First-principles data

(0 1 0)-oriented CuLaO3 surface (No. 57), 6.3 Å film
functional: r²SCAN+D3(BJ)
calculated direct gap E_g,dir: 1.204 eV